Simulation summary

S2W, nanosheet, +0.5% uniaxial strain along the shortest lattice vector
functional: GGA-PBE
strain energy per atom: 0.309 meV atom⁻¹
uniaxial stress as force per unit width (positive for tension): 0.659 N/m

Ge2O8TiZr (P2, monoclinic), under biaxial strain of +0.75% in the (001) plane
functional: r²SCAN
strain energy per atom: 1.033 meV atom⁻¹
average of the two in-plane principal stresses (tension taken as positive): 2.096 GPa

Hf2SeSF4 (P4/mmm), +3.6% shear strain between [001] and [110]
functional: GGA-PBE
strain energy per atom: 2.139 meV atom⁻¹
τ: 0.883 GPa

Cu2GaSr (R-3m, rhombohedral), uniaxial [0001] strain of +0.5%
functional: PET-MAD-S 1.6 (machine-learned potential)
strain energy per atom: 0.103 meV atom⁻¹
σ_uniaxial (tensile > 0): 0.317 GPa

GeO8Sn3 (Pmmm, orthorhombic), under +1.5% shear between [001] and [010]
functional: revPBE+D3
strain energy per atom: -0.363 meV atom⁻¹
τ: -0.098 GPa

In2Ga2S3Se (P3m1), +1% biaxial strain in the (0001) plane
functional: PET-MAD-S 1.6+D3(BJ) (machine-learned potential)
strain energy per atom: 1.714 meV atom⁻¹
average of the two in-plane principal stresses (tension taken as positive): 1.103 GPa

SnGe7 (P3m1), +3% biaxial strain in the (0001) plane
functional: GGA-PBEsol
remark: doubtful
strain energy per atom: 17.82 meV atom⁻¹

Na3LiZn2S4 (Imm2), +2.4% uniaxial strain along [100]
functional: MACE-MPA-0 (machine-learned potential)
strain energy per atom: 2.607 meV atom⁻¹
σ_uniaxial (tensile > 0): 1.620 GPa